Calculated properties

the loss of H⁺ from [In(OH)2(H2O)4]⁺ to give [In(OH)3(H2O)3] in water was studied in r2SCAN-D4/SMD//B3LYP-D4 with no outer waters and a literature proton hydration energy (remark: the same calculation in ωB97M-V/SMD missed its lab check; the method's mean absolute error on like measurements is 4.0 log units), where its −log₁₀ K_a (T = 25 °C) equals 7.3.

the reaction [MoO2(C3H3O4)(OH)(H2O)](aq) ⇌ [MoO2(C3H2O4)(OH)(H2O)]⁻(aq) + H⁺(aq) (ligand, in any protonation state: malonate) was studied in ωB97M-V/C-PCM//B3LYP-D4 with no outer waters and a literature proton hydration energy (remark: the same calculation in ωB97M-V/SMD missed its lab check), where its −log₁₀ K_a (T = 25 °C) equals -3.2.

the aqueous-phase deprotonation reaction [In(H2PO4)(H2O)5]²⁺ → [In(HPO4)(H2O)5]⁺ + H⁺ (ligand, in any protonation state: phosphate) was studied in ωB97M-V/SMD//B3LYP-D4 with 12 explicit outer waters (remark: this method missed its lab check; the method's mean absolute error on like measurements is 1.6 log units), where its −log₁₀ K_a (T = 25 °C) equals 1.0 and its standard Gibbs free energy change for the reaction at 25 °C equals 5.9 kJ/mol.

Within ωB97M-V/SMD//B3LYP-D4 with 12 explicit outer waters plus a DLPNO-CCSD(T) correction found without them, the ionization equilibrium [TeOF3(OH)2]⁻ ⇌ H⁺ + [TeO2F3(OH)]²⁻ in water (remark: the same calculation in ωB97M-V/SMD missed its lab check; the method's mean absolute error on like measurements is 1.9 log units) is found to have a −log₁₀ K_a (T = 25 °C) of 6.7.

Within ωB97M-V/SMD//B3LYP-D4 with no outer waters and a literature proton hydration energy, the aqueous equilibrium [Ru(OH)3(H2O)3] ⇌ [Ru(OH)4(H2O)2]⁻ + H⁺ (remark: this method missed its lab check; the method's mean absolute error on like measurements is 4.1 log units) is found to have a −log₁₀ K_a (T = 25 °C) of 10.3 and a standard Gibbs free energy change for the reaction at 25 °C of 59.0 kJ/mol.

Within PBE0-D3(BJ)/SMD//B3LYP-D4 with no outer waters and a literature proton hydration energy, the aqueous equilibrium [CaCl(H2O)6]⁺ ⇌ [CaCl(OH)(H2O)5] + H⁺ (remark: the same calculation in ωB97M-V/SMD missed its lab check; the method's mean absolute error on like measurements is 4.1 log units) is found to have a −log₁₀ K_a (T = 25 °C) of 15.8.

Within ωB97M-V/C-PCM//B3LYP-D4 with no outer waters and a literature proton hydration energy, the aqueous equilibrium [Ge(H2O)4]²⁺ ⇌ [Ge(OH)(H2O)3]⁺ + H⁺ (remark: the same calculation in ωB97M-V/SMD missed its lab check) is found to have a −log₁₀ K_a (T = 25 °C) of -16.0.

Within DLPNO-CCSD(T)/CBS//B3LYP-D4 plus ωB97M-V/SMD solvation with no outer waters and a literature proton hydration energy, the ionization equilibrium HNCS ⇌ H⁺ + NCS⁻ (aqueous) (ligand, in any protonation state: thiocyanate) (remark: the same calculation in ωB97M-V/SMD missed its lab check; the method's mean absolute error on like measurements is 3.2 log units) is found to have a −log₁₀ K_a (T = 25 °C) of -0.2.

the loss of H⁺ from [Co(C5H7O2)(H2O)4]⁺ to give [Co(C5H7O2)(OH)(H2O)3] in water (ligand, in any protonation state: acetylacetonate) was studied in ωB97M-V/SMD//B3LYP-D4 with 12 explicit outer waters (remark: this method missed its lab check; the method's mean absolute error on like measurements is 1.6 log units), where its −log₁₀ K_a (T = 25 °C) equals 7.1 and its standard Gibbs free energy change for the reaction at 25 °C equals 40.4 kJ/mol.

the aqueous equilibrium [Ru(H2O)6]²⁺ ⇌ [Ru(OH)(H2O)5]⁺ + H⁺ was studied in DLPNO-CCSD(T)/CBS//B3LYP-D4 plus ωB97M-V/SMD solvation with no outer waters and a literature proton hydration energy (remark: the same calculation in ωB97M-V/SMD missed its lab check; the method's mean absolute error on like measurements is 4.4 log units), where its −log₁₀ K_a (T = 25 °C) equals 10.1.

Within ωB97M-V/C-PCM//B3LYP-D4 with no outer waters and a literature proton hydration energy, the aqueous hydrolysis step [SbCl3(OH)]⁻ + H2O → [SbCl3(OH)2]²⁻ + H⁺ (remark: the same calculation in ωB97M-V/SMD missed its lab check) is found to have a −log₁₀ K_a (T = 25 °C) of 3.8.

the loss of H⁺ from [Ir(OH)3(H2O)3]⁺ to give [Ir(OH)4(H2O)2] in water was studied in ωB97M-V/C-PCM//B3LYP-D4 with no outer waters and a literature proton hydration energy (remark: the same calculation in ωB97M-V/SMD missed its lab check), where its −log₁₀ K_a (T = 25 °C) equals -3.3.

Within PBE0-D3(BJ)/SMD//B3LYP-D4 with 12 explicit outer waters, the aqueous hydrolysis step [Si(C6H4O2)2(OH)]⁻ + H2O → [Si(C6H4O2)2(OH)2]²⁻ + H⁺ (ligand, in any protonation state: catecholate) (remark: the same calculation in ωB97M-V/SMD missed its lab check; the method's mean absolute error on like measurements is 2.2 log units) is found to have a −log₁₀ K_a (T = 25 °C) of 6.7.

Within r2SCAN-D4/SMD//B3LYP-D4 with no outer waters and a literature proton hydration energy, the ionization equilibrium [SiF(OH)3] + H2O ⇌ H⁺ + [SiF(OH)4]⁻ in water (remark: the same calculation in ωB97M-V/SMD missed its lab check; the method's mean absolute error on like measurements is 4.0 log units) is found to have a −log₁₀ K_a (T = 25 °C) of 10.6.

the aqueous equilibrium [Co(C3H4N2)(H2O)5]³⁺ ⇌ [Co(C3H4N2)(OH)(H2O)4]²⁺ + H⁺ (ligand, in any protonation state: pyrazole) was studied in r2SCAN-D4/SMD//B3LYP-D4 with 12 explicit outer waters (remark: the same calculation in ωB97M-V/SMD missed its lab check; the method's mean absolute error on like measurements is 2.6 log units), where its −log₁₀ K_a (T = 25 °C) equals -1.8.

Within ωB97M-V/C-PCM//B3LYP-D4 with no outer waters and a literature proton hydration energy, the reaction [SeO(OH)2](aq) ⇌ [SeO2(OH)]⁻(aq) + H⁺(aq) (remark: the same calculation in ωB97M-V/SMD missed its lab check) is found to have a −log₁₀ K_a (T = 25 °C) of 4.1.